a-Si<sub>3</sub>N<sub>4</sub> with 4.3 NH<sub>2</sub>/nm² and 4.3 NH/nm², reaction Ru(tmm)(CO)3 → Ru(tmm)(CO)2* + CO (Ru(tmm)(CO)3 = tricarbonyl(trimethylenemethane)ruthenium) at a full inhibitor layer of benzenethiol (bound by PhSH + NH2* → C6H5S* + NH3; 3.4 per nm²), 1.16 nm² of surface per supercell / rev-vdW-DF2//r2SCAN+rVV10 (remark: not checked against measurements; a higher saddle may lie on the way; from a constrained structure, not a true saddle; its edge-sharing tetrahedra may be unusually reactive; one patch of a glass that a learned potential made; the slab has a lower form) / TS energy relative to separated reactants 2.69 eV / barrier height measured from the adsorbed state 3.11 eV / inhibitor-induced shift in transition-state energy (inhibited minus uninhibited surface, each at its best site) 1.70 eV
amorphous InGaZnO<sub>4</sub> surface at a coverage of 6.9 OH per nm², O atom (in Cl2HOZr; bonded to H and Zr, and to In of the surface) of the adsorbed product of the step O-ZrCl3* + H2O → O-ZrCl2(OH)* + HCl (earlier: ZrCl4 binds at O-H and loses Cl as HCl), θ = 0.86 nm⁻² / PBEsol ΔSCF on r2SCAN+rVV10 geometries (remark: not checked against measurements; one small patch, and a learned potential made the glass; the surface is metastable, as it has a lower form; the product may have lower forms) / oxygen 1s core-electron binding energy shift (ΔCEBE) from O bonded to 2 H in gaseous H<sub>2</sub>O -3.75 eV
monoclinic HfO<sub>2</sub>, V<sub>O</sub>-V<sub>Hf</sub>, charge -1, spin 1/2, on the O site with 3 Hf at a mean 2.08 Å, about C1 symmetry, nucleus: Hf with 7 O at 2.04 to 2.26 Å, 4.6 Å from the atom with the most spin / PBEsol on HSE06 geometries (remark: this charge is never the stable one) / spin density integrated over the atom's Voronoi cell 0.002 electrons
Be-substituted rocksalt MgO (1 Be_Mg per 16-f.u. cell), (111) film at +1% biaxial strain, space group Cm, pseudocubic axes a ≤ b ≤ c / LDA (remark: the same calculation in PBEsol on the r2SCAN+rVV10 structure missed its lab check) / high-frequency dielectric constant along a 3.15 / high-frequency dielectric constant along b 3.15 / high-frequency dielectric constant along c 3.15
dissociative electron ionisation of an isolated SiHCl molecule giving neutral SiCl, H⁺ and 2 outgoing electrons / CCSD(T)//ωB97X-D3(BJ) (remark: not checked against measurements) / thermochemical threshold at 0 K 16.70 eV
adsorbed CO on amorphous SiO<sub>2</sub> at an OH coverage of 4.1 groups per nm², undissociated, 0.69 molecules/nm² / RPBE-D3//r2SCAN+rVV10 (remark: the same calculation in r2SCAN+rVV10 missed its lab check; one small patch, and a learned potential made the glass; the surface is metastable, as it has a lower form) / adsorption energy, defined as E(adsorbate/surface) − E(surface) − E(free adsorbate) -0.32 eV
the gas-phase insertion Co(tmeda)Cl2 + SiH2 → Co(SiH2Cl)(tmeda)Cl, tmeda: tetramethylethylenediamine / r2SCAN-D4//ωB97X-D3(BJ) (remark: the same calculation in ωB97M-V missed its lab check on transition metals' reaction enthalpies) / ΔH<sub>r</sub>(T = 298 K) -218.7 kJ mol⁻¹
O-site F dopant in amorphous InGaZnO (In/Ga/Zn = 1/1/2), at an O site originally bonded to In at 2.04 Å, Zn at 2.07 Å, Zn at 2.10 Å, In at 2.17 Å, Fermi level at the conduction band minimum, against ½F2 and ½O2 / r2SCAN (remark: a learned potential made the glass; not checked against measurements; one site in one model) / ΔE<sub>f</sub> (charge +1) -0.99 eV
gas-phase dissociation SiI(NMe2)2 → Si(NMe2)2 + I / B2GP-PLYP-D3(BJ)//ωB97X-D3(BJ) (remark: not checked against measurements) / BDE(0 K) 1.55 eV
gas-phase reaction Mn(MeCp)(CO)3 → Mn(MeCp)(CO)2 + CO / ωB97M(2)//PBE0-D3(BJ) (remark: this method missed its lab check; far from the other functionals; a ground state's spin is unsure) / BDE at 298 K 313.2 kJ mol⁻¹
an isolated pair of neutral Mg and Ga atoms, lowest electronic state found, relative to the separate atoms / scalar-relativistic LDA (remark: not checked against measurements) / pair interaction energy at an interatomic distance of 1.1 Å 38.60 eV / pair interaction energy at an interatomic distance of 1.2 Å 26.22 eV / pair interaction energy at an interatomic distance of 1.3 Å 18.29 eV / pair interaction energy at an interatomic distance of 1.4 Å 12.95 eV / pair interaction energy at an interatomic distance of 1.5 Å 9.212 eV / pair interaction energy at an interatomic distance of 1.6 Å 6.540 eV
wurtzite AlN with Zn on 8.33% of the cation sites and Ti on 8.33% of the cation sites, (0001) film at -3% biaxial strain, one quasi-random Al40Zn4Ti4N48 cell, single domain / r2SCAN+rVV10 (remark: this method missed its lab check) / out-of-plane d<sub>33</sub>,f of a substrate-clamped film 2.62 pm/V